Calculated properties

CaGe<sub>2</sub>Rh<sub>2</sub> (I4/mmm, No. 139); r2SCAN (remark: doubtful: it includes the strain energy of another functional's geometry); formation enthalpy: -0.87 eV atom⁻¹
scheelite-type calcium molybdate (I4<sub>1</sub>/a, No. 88); r2SCAN (remark: doubtful: it includes the strain energy of another functional's geometry); formation enthalpy: -2.79 eV atom⁻¹; vs experimental value: formation enthalpy = -369.5 kcal/mol (298 K)
CHf<sub>4</sub>N<sub>2</sub> (I4/mmm, No. 139); optB88-vdW (remark: doubtful: it includes the strain energy of another functional's geometry); formation enthalpy: -1.45 eV atom⁻¹
CdGe<sub>2</sub>MgO<sub>6</sub> (R3, No. 146); LDA; formation enthalpy: -2.12 eV atom⁻¹
zinc telluride (P6<sub>3</sub>/mmc, No. 194); PBEsol; formation enthalpy: -0.14 eV atom⁻¹; vs experimental value: ZnTe (F-43m): formation enthalpy = -28.5 kcal/mol (298 K)
AsP<sub>3</sub>Sc<sub>4</sub> (Pm-3m, No. 221); r2SCAN (remark: doubtful: it includes the strain energy of another functional's geometry); formation enthalpy: -1.66 eV atom⁻¹
Ba<sub>3</sub>CdZn<sub>2</sub> (P-3m1, No. 164); PBEsol; formation enthalpy: -0.19 eV atom⁻¹
Co<sub>6</sub>NbW (P-6m2, No. 187); MACE-MPA-0 (machine-learned potential); formation enthalpy: -0.10 eV atom⁻¹